Compound & Symmetry & System & Theory & Remark & Formation energy [eV] \\
\hline
NaCl-type TlBr & - & neutral H interstitial (H_i), 32-atom supercell, Br-rich conditions & DFT (PBE) & - & 2.22 \\
SnHfNb2S8 & P3m1 & neutral Nb interstitial, 48-atom cell, from the pure elements & PBE+D3(BJ) & - & -1.37 \\
Al2GaInO6 & Cm, No. 8 & neutral In antisite on the Al site (InAl) (site 2 of 2), 30 atoms per supercell, pure elements as reference & r2SCAN+D4 & doubtful: it includes the strain energy of another functional's geometry & 4.50 \\
TiTaCo6 & P4/mmm & neutral H interstitial, 32-atom cell, from the pure elements & DFT-LDA & - & -0.78 \\
SnAu5 & R32, No. 155 & neutral interstitial Au (Au_i), 24-atom supercell, Sn-rich conditions & DFT (PBE) & doubtful: it includes the strain energy of another functional's geometry & 3.86 \\
AlGa3N4 & P-43m, No. 215 & neutral H interstitial (H_i), 32 atoms per supercell, pure elements as reference & DFT (PBEsol) & - & 2.91 \\
TiO2 & P6_422, No. 181 & neutral O-site vacancy (VO), 27-atom supercell, O-rich conditions & DFT (PBEsol) & - & 6.10 \\
WMoSSe3 & P3m1, No. 156 & neutral Se-site vacancy (VSe) (site 3 of 3), 24 atoms per supercell, pure elements as reference & r2SCAN+rVV10 & doubtful: it includes the strain energy of another functional's geometry & 2.94 \\
InAl3N4 & Pm-3m, No. 221 & neutral Al-site vacancy (VAl), 32 atoms per supercell, pure elements as reference & DFT-LDA & - & 5.39 \\
In2GaAl2N5 & R3m & neutral In-on-Al antisite (site 1 of 2), 30-atom cell, from the pure elements & SevenNet-0+D3(BJ) (machine-learned potential) & - & 2.65 \\
AlAs & I-4m2, No. 119 & neutral Al-site vacancy (VAl), (001) biaxial strain ε = -1%, 32-atom cell, Al-rich limit & DFT (PBEsol) & - & 4.04 \\
Mo3WSeTe7 & P3m1, No. 156 & neutral W antisite on the Te site (WTe) (site 5 of 7), 36 atoms per supercell, pure elements as reference & r2SCAN meta-GGA & doubtful: it includes the strain energy of another functional's geometry & 4.82 \\